First-principles data

DFT-HSE06 gives P on Si's site next to vanadium (V, which isn't a vacancy) on Si's site in 4H-SiC in P63mc (4H polytype, charge 0, spin 1, on the quasi-cubic site of Si and the quasi-cubic site of Si, about C1 symmetry, nucleus: Si with 4 C at 1.83 to 1.93 Å, 3.08 Å from the atom with the most spin) a Voronoi atomic spin population ρ of 0.009 electrons, a s contribution to the site's PAW-sphere spin magnetisation of 0.004 electrons, a PAW-sphere p spin population of the atom of 0.004 electrons and a d-projected spin magnetization within the atom's PAW sphere of -0.001 electrons.
r2SCAN on HSE06 geometries predicts that the Si–Y complex (SiHf–YHf) in monoclinic HfO2 (charge 0, spin 1/2, about C1 symmetry, nucleus: Si with 5 O at 1.67 to 1.84 Å, part of the defect, 2.95 Å from the atom with the most spin) (remark: a lower, rearranged state exists) has a Voronoi atomic spin population ρ of -0.005 electrons.
DD-PBE0 on HSE06 geometries predicts that the Ge–S complex (GeSi–SSi) in diamond cubic Si in No. 227 (charge +1, spin 1/2, about C3v symmetry, nucleus: Si with 4 Si at 2.35 to 2.36 Å, 3.65 Å from the atom with the most spin, mean of 3 alike) has a Voronoi atomic spin population ρ of 0.022 electrons.
DFT-HSE06 gives the Ga–Ta complex (GaHf–TaHf) in ZrHfO4 in No. 7 (polar orthorhombic phase, Hf and Zr in alternate (001) planes, charge +1, spin 1/2, about C1 symmetry, nucleus: Hf with 7 O at 2.03 to 2.37 Å, 2.37 Å from the atom with the most spin) (remark: a lower, rearranged state exists) a Voronoi atomic spin population ρ of -0.009 electrons and a d-projected spin magnetization within the atom's PAW sphere of -0.008 electrons.